compound; space group; case; functional; result; expt.
AlTi4N3; P63/mmc, #194; double counting: following, bands: r2scan, kelvin: 600, wavelength: 5000; r2SCAN+DMFT at 600 K with no U on the anions; "paramagnet's gap in DMFT's optics 0.0 eV; reflectance at 5000 nm by DMFT 75 %; absorption coefficient at 5000 nm by DMFT 17.4 per μm; weight of the conductivity under 0.5 eV by DMFT, as a share of the bands' 106 %; solar absorptance of a flat surface by DMFT 39.5 %; daylight transmittance of a metal's 10 nm film by DMFT 28 %"; AlTi4N3 (P63/mmc): band gap = 0 eV (a metal, no gap)
L21 Ni2MnIn; -; double counting: fixed, bands: r2scan, kelvin: 600, wavelength: 5000; r2SCAN+DMFT at 600 K with a fixed double counting; "paramagnet's gap in DMFT's optics 0.0 eV; reflectance at 5000 nm by DMFT 88 %; absorption coefficient at 5000 nm by DMFT 34.5 per μm; weight of the conductivity under 0.5 eV by DMFT, as a share of the bands' 121 %; solar absorptance of a flat surface by DMFT 38.1 %; daylight transmittance of a metal's 10 nm film by DMFT 27 %"; -
La2FeGaO6; P21/c; u: 4.4, double counting: following, bands: pbesol, kelvin: 600, wavelength: 633; PBEsol+DMFT at 600 K with U = 4.4 eV and no U on the anions; "paramagnet's gap in DMFT's optics 2.3 eV; reflectance at 633 nm by DMFT 16 %; absorption coefficient at 633 nm by DMFT 0.0 per μm; photon energy at which an insulator's absorption reaches 5 per μm by DMFT 3.4 eV; solar absorptance of an insulator's 200 nm film by DMFT 9 %"; -
Li4Nb2O5; Cmmm, #65; double counting: following, bands: r2scan, kelvin: 600, wavelength: 633; r2SCAN+DMFT at 600 K with no U on the anions; "paramagnet's gap in DMFT's optics 0.0 eV; reflectance at 633 nm by DMFT 57 %; absorption coefficient at 633 nm by DMFT 39.5 per μm; weight of the conductivity under 0.5 eV by DMFT, as a share of the bands' 91 %; solar absorptance of a metal's flat surface by DMFT 42 %; daylight transmittance of a 10 nm film by DMFT 82.7 %"; -
LiTi3N4; Cmmm, #65; double counting: following, bands: pbesol, kelvin: 600, wavelength: 5000; PBEsol+DMFT at 600 K with no U on the anions; "paramagnet's gap in DMFT's optics 0.0 eV; reflectance at 5000 nm by DMFT 95 %; absorption coefficient at 5000 nm by DMFT 41.7 per μm; weight of the conductivity under 0.5 eV by DMFT, as a share of the bands' 91 %; solar absorptance of a metal's flat surface by DMFT 59 %; daylight transmittance of a metal's 10 nm film by DMFT 42 %"; -
C40 vanadium disilicide; P6422, #181; double counting: fixed, kelvin: 600, wavelength: 633; r2SCAN+DMFT at 600 K with a fixed double counting; "paramagnet's gap in DMFT's optics 0.0 eV; reflectance at 633 nm by DMFT 50 %; absorption coefficient at 633 nm by DMFT 50.9 per μm; weight of the conductivity under 0.5 eV by DMFT, as a share of the bands' 96 %; solar absorptance of a metal's flat surface by DMFT 51 %; daylight transmittance of a metal's 10 nm film by DMFT 23 %"; VSi2 (P6222): band gap = 0 eV (a metal, no gap)
MgTi4N5; C2/m, #12; double counting: following, bands: r2scan, kelvin: 600, wavelength: 5000; r2SCAN+DMFT at 600 K with no U on the anions; "paramagnet's gap in DMFT's optics 0.0 eV; reflectance at 5000 nm by DMFT 94 %; absorption coefficient at 5000 nm by DMFT 44.3 per μm; weight of the conductivity under 0.5 eV by DMFT, as a share of the bands' 92 %; solar absorptance of a flat surface by DMFT 44.8 %; daylight transmittance of a metal's 10 nm film by DMFT 75 %"; -
ilmenite-type manganese metastannate; -; u: 10.0, double counting: following, bands: r2scan, kelvin: 600, wavelength: 633; r2SCAN+DMFT at 600 K with U = 10 eV and no U on the anions; "paramagnet's gap in DMFT's optics 1.3 eV; reflectance at 633 nm by DMFT 13 %; absorption coefficient at 633 nm by DMFT 1.0 per μm; photon energy at which an insulator's absorption reaches 5 per μm by DMFT 3.1 eV; solar absorptance of an insulator's 200 nm film by DMFT 18 %"; -